Crystal & Symmetry & Case & experiment & Theory & Result \\
\hline
Al4N2SbP & Pm & - & - & GGA-PBE & lattice constant a 5.848 Å; lattice constant b 3.554 Å; lattice constant c 6.360 Å \\
fcc Ir & Fm-3m & - & a = 3.84 Å, density 22420 kg/m³, or 22.42 g/cm³ (at STP) & GGA-PBE & lattice constant a 3.868 Å; density 22.07 g/cm³; mean distance to the nearest neighbour 2.735 Å; shortest distance between two atoms 2.735 Å \\
hexagonal RuIr & P$\bar{6}$m2 & iron at the ruthenium position, 8.33% Fe & - & GGA-PBEsol & lattice constant a 2.706 Å; lattice constant c 4.297 Å; mean distance from the doped site to its 12 nearest neighbours 2.671 Å; change in volume per atom -0.586 % \\
TaNb2CN2 & Imm2 & - & - & GGA-PBE & lattice constant a 3.129 Å; lattice constant b 4.405 Å; lattice constant c 9.618 Å; density 10.19 g/cm³; mean distance to the nearest neighbour 2.176 Å; shortest distance between two atoms 2.136 Å \\
β-carborundum & - & indium at the silicon position, 1 in 16 & - & GGA-PBEsol & lattice constant a 4.402 Å; mean distance from the doped site to its 4 nearest neighbours 2.137 Å; change in volume per atom 2.980 % \\
monoclinic YScSiO$_{5}$ & C2 & - & - & r2SCAN meta-GGA & lattice constant a 14.01 Å; lattice constant b 6.571 Å; lattice constant c 10.25 Å \\
monoclinic W$_{6}$Re & C2/m & - & - & r2SCAN meta-GGA & lattice constant a 18.15 Å; lattice constant b 4.466 Å; lattice constant c 2.734 Å; β of the conventional cell 95.75 ° \\
hexagonal trisilver arsenide & P6$_{3}$cm & germanium at the arsenic position, 1 in 6 & - & GGA-PBEsol & lattice constant a 7.758 Å; lattice constant c 8.110 Å; mean distance from the doped site to its 11 nearest neighbours 2.798 Å; change in volume per atom -0.518 % \\
Mg2Zn2S3Se & P3m1 & - & - & GGA-PBEsol & lattice constant a 3.939 Å; lattice constant c 12.90 Å; density 3.396 g/cm³; mean distance to the nearest neighbour 2.376 Å; shortest distance between two atoms 2.324 Å \\
trigonal ordered Mg$_{0.5}$Cd$_{0.5}$S & P3m1 & - & - & GGA-PBE & lattice constant a 4.118 Å; lattice constant c 6.663 Å; density 3.409 g/cm³; mean distance to the nearest neighbour 2.493 Å; shortest distance between two atoms 2.471 Å \\
TaSnS$_{4}$ & - & 2D slab & - & GGA-PBEsol & lattice constant a 3.483 Å; lattice constant b 6.448 Å; mean distance to the nearest neighbour 2.479 Å; height between the outermost atoms 2.884 Å; mean distance from S to its 3 nearest neighbours 2.531 Å \\
Pb4SeS3 & - & sheet & - & GGA-PBE & lattice constant a 3.971 Å; mean distance to the nearest neighbour 2.707 Å; height between the outermost atoms 1.615 Å; mean distance from Se to its 3 nearest neighbours 2.810 Å; mean distance from S to its 3 nearest neighbours 2.695 Å \\